DFT results

formula	space group	theory	cell volume per atom [A^3/atom]
V2Ag3Sb4	P6_3/mmc	r²SCAN	21